Simulation summary

According to r2SCAN meta-GGA, Tb6Ni2Ga (#71) has a ratio of absorption cross-section to particle volume for a small sphere suspended in water at wavelengths of 400 to 700 nm of 17 μm²/μm³ and a ratio of absorption cross-section to particle volume for a small sphere suspended in water at wavelengths of 700 to 1350 nm of 5.0 μm²/μm³.
According to r2SCAN meta-GGA, Ba3RhAg (#11) has a ratio of absorption cross-section to particle volume for a small sphere suspended in water at wavelengths of 400 to 700 nm of 23 μm²/μm³ and a ratio of absorption cross-section to particle volume for a small sphere suspended in water at wavelengths of 700 to 1350 nm of 9.4 μm²/μm³.
According to r2SCAN meta-GGA, YMnFeB2 (#119) has a ratio of absorption cross-section to particle volume for a small sphere suspended in water at wavelengths of 400 to 700 nm of 16 μm²/μm³ and a ratio of absorption cross-section to particle volume for a small sphere suspended in water at wavelengths of 700 to 1350 nm of 6.3 μm²/μm³.
According to r2SCAN meta-GGA, Ga5Sn4 (#139) has a ratio of absorption cross-section to particle volume for a small sphere suspended in water at wavelengths of 400 to 700 nm of 3.4 μm²/μm³ and a ratio of absorption cross-section to particle volume for a small sphere suspended in water at wavelengths of 700 to 1350 nm of 1.1 μm²/μm³.
According to r2SCAN meta-GGA, HfPd3 (#221) has a ratio of absorption cross-section to particle volume for a small sphere suspended in water at wavelengths of 400 to 700 nm of 5.7 μm²/μm³ and a ratio of absorption cross-section to particle volume for a small sphere suspended in water at wavelengths of 700 to 1350 nm of 1.4 μm²/μm³.
At the r2SCAN meta-GGA level, Sr2Pt4ZnIn3 (#115) shows a ratio of absorption cross-section to particle volume for a small sphere suspended in water at wavelengths of 400 to 700 nm of 27 μm²/μm³ and a ratio of absorption cross-section to particle volume for a small sphere suspended in water at wavelengths of 700 to 1350 nm of 5.2 μm²/μm³.
At the r2SCAN meta-GGA level, CoCu3Ga6 (#156) shows a ratio of absorption cross-section to particle volume for a small sphere suspended in water at wavelengths of 400 to 700 nm of 11 μm²/μm³ and a ratio of absorption cross-section to particle volume for a small sphere suspended in water at wavelengths of 700 to 1350 nm of 4.6 μm²/μm³.
At the r2SCAN meta-GGA level, Sc2SnS (R3m) shows a ratio of absorption cross-section to particle volume for a small sphere suspended in water at wavelengths of 400 to 700 nm of 20 μm²/μm³ and a ratio of absorption cross-section to particle volume for a small sphere suspended in water at wavelengths of 700 to 1350 nm of 5.4 μm²/μm³.